Calculated properties

With r²SCAN, we obtain for YScInN3 [Imm2] (-0.5% biaxial strain in the (001) plane) a mean atomic volume of 13 Å^3/atom.
With r²SCAN, we obtain for Si₆GeCSn₄ [No. 5] (biaxial ε∥ = +1.2%, (001) plane) a mean atomic volume of 23 Å^3/atom.
With r²SCAN+rVV10, we obtain for Ta₈Si₃C [No. 89] a mean atomic volume of 15 Å^3/atom.
With PET-OMat-S (machine-learned potential), we obtain for Pb₅SeTe₄ [No. 12] (biaxial ε∥ = +2%, (010) plane) a mean atomic volume of 35 Å^3/atom.